Compound; Symmetry; Case; Method; Density of states within about 0.4 eV of the Fermi energy [states/eV per atom]
Au7In6Sb2; #164; neutral O in an interstitial position, 45-atom simulation cell; r2SCAN meta-GGA; 0.340